* bare Mo(110) surface, MoF6 adsorbed on a full inhibitor layer of ethanol (bound by EtOH → C2H5O* + ½ H2; 5.9 per nm²), less one molecule per cell,, surface cell area 1.54 nm²: rev-vdW-DF2//r2SCAN+rVV10 (remark: not checked against measurements; the inhibitors move aside, over an unknown barrier; the reference layer relaxed to a lower form) molecular ΔE_ads (negative for binding) -2.99 eV
* amorphous HfO₂ surface bearing 6.7 OH groups per nm², (cyclopentadienyl)tris(dimethylamido)hafnium adsorbed on a full inhibitor layer of octylphosphonic acid (bound by OctPO3H2 + OH* → PC8H17O3* + H* + H2O; 5.0 per nm²), surface cell area 1.19 nm²: rev-vdW-DF2//r2SCAN+rVV10 (remark: not checked against measurements; one patch of a glass that a learned potential made; the reference layer relaxed to a lower form) molecular ΔE_ads (negative for binding) -0.57 eV
* a-Ta₂O₅ (4.7 OH/nm²) after the reaction O-H* + Mo(NtBu)2(NMe2)2 → O-Mo(NtBu)2(NMe2)* + HNMe2, H2 adsorbed, surface cell area 1.27 nm²: HSE06-D3(BJ)//r2SCAN+rVV10 (remark: not checked against measurements; one patch of a glass that a learned potential made; the reference surface relaxed to a lower form; the slab has a lower form) molecular ΔE_ads (negative for binding) -0.08 eV
* clean NiAl (110) facet, MoO2Cl2 adsorbed on a full inhibitor layer of butanethiol (bound by BuSH → C4H9S* + ½ H2; 6.5 per nm²), surface cell area 0.92 nm²: r2SCAN+rVV10 (remark: not checked against measurements) molecular ΔE_ads (negative for binding) -0.62 eV
* TiN(111), with a full layer of O in the places of the next N, and H on one O in three, carrying the product of O-H* + CoCp2 → O-Co(C5H5)* + CpH, H2 adsorbed, surface cell area 0.93 nm²: rev-vdW-DF2//r2SCAN+rVV10 (remark: not checked against measurements; the precursor's own reaction is doubtful) molecular ΔE_ads (negative for binding) -0.12 eV
* methylated amorphous SiO₂ with 2.8 × 10¹⁴ Si-CH₃/cm² and 1.4 × 10¹⁴ OH/cm² (SiOCH model), HCl adsorbed on a full inhibitor layer of acetic acid (bound by AcOH + OH* → C2H3O2* + H2O; 0.7 per nm²), surface cell area 1.45 nm²: r2SCAN+rVV10 (remark: this method missed its lab check on layers' densities and losses; one patch of a glass that a learned potential made; the slab may have a lower form) molecular ΔE_ads (negative for binding) -0.38 eV
* bare W(110) surface, tris(acetylacetonato)ruthenium adsorbed, surface cell area 1.48 nm²: rev-vdW-DF2//r2SCAN+rVV10 (remark: this method missed its lab check on desorption; crowded by its periodic images; the adsorbed molecule has a nearly broken bond) molecular ΔE_ads (negative for binding) -6.98 eV
* Si0.5Ge0.5(100), with OH on each dimer's Si and H on its Ge, on alternate sides of the row, HfCl4 adsorbed on a full inhibitor layer of (dimethylamino)trimethylsilane (bound by SiMe3(NMe2) + H* → SiC3H9* + C2H7N; 3.3 per nm²), 1.22 nm² cell: rev-vdW-DF2//r2SCAN+rVV10 (remark: not checked against measurements; one random arrangement of the alloy) molecular ΔE_ads (negative for binding) -0.30 eV